Calculated properties

TiSc8N6 in R-3; r2SCAN meta-GGA; plasma energy ħω_p (r2SCAN): 3.06 eV; line resistivity at 8 nm linewidth and 300 K (square cross-section, r2SCAN): 34.5 micro-ohm cm; electrical resistivity due to phonon scattering at 77 K, calculated with Ziman's formula and the r2SCAN functional: 1.41 micro-ohm cm; Drude transport lifetime τtr at T = 300 K: 18.6 fs; temperature coefficient of the phonon-limited resistivity at 300 K in r2SCAN: 0.471 % per K; maximum-to-minimum directional resistivity ratio from the r²SCAN functional: 5.55
rhombohedral AlBiO3; HSE06 hybrid DFT; theoretical band gap: 4.06 eV
Al4PbBaO8 in Imm2; HSE06 hybrid DFT; V/N: 14.1 Å³ per atom
Sc6CN2 in C2/m; r2SCAN with the coupling to phonons; linear specific heat coefficient at the r2SCAN level: 13.60 mJ/(mol K²)
Na2ZnSiO4 in Pc; HSE06 hybrid DFT; theoretical direct band gap: 5.23 eV; crystal density: 3.35 g/cm^3; energy above the lowest-energy combination of other phases: -25 meV atom⁻¹; vs measured: density = 3.4 g/cm³ (single crystal)
2H-ZnS, gap: G0W0, wavelength: 589, thickness: 500; an independent-particle absorption spectrum (r2SCAN, shifted to G0W0's gap); theoretical blueshift of the optical absorption onset from the electronic band gap: 0.04 eV; refractive index at a wavelength of 589 nm: 2.32; birefringence at a wavelength of 589 nm: 0.017; vs measured: ZnS (wurtzite, P63mc): size of the birefringence = 0.004 (single crystal, at 1400 nm); ZnS (zincblende, F-43m): refractive index = 2.3
spinel CdCr2S4 in Fd-3m; HSE06 hybrid DFT; theoretical direct band gap: 2.14 eV
RuEr3C4(114) surface in Immm; r2SCAN meta-GGA; work function: 2.98 eV
OsBi12O20 in I23; r2SCAN meta-GGA; V/N: 16.3 Å³ per atom
Bi2Sr3BaO in I4mm; HSE06 hybrid DFT; theoretical direct band gap: 1.26 eV
Gd4Te7 in Pban; HSE06 hybrid DFT; theoretical band gap: 0.00 eV
ScGaO3 in P63cm; r2SCAN+rVV10; ΔEf: -3.04 eV per atom
BiClF2 in Cmcm; HSE06 hybrid DFT; theoretical direct band gap: 4.63 eV
Rb3BP2 in C2/c; TASK; theoretical direct–fundamental bandgap difference (TASK): 0.04 eV
ZrBaO3(121) surface in Imma; r2SCAN+rVV10; surface energy γ: 1.53 J/m2
RuSb4 in C2/m; r2SCAN meta-GGA; shear modulus: 49 GPa; Young's modulus E: 124 GPa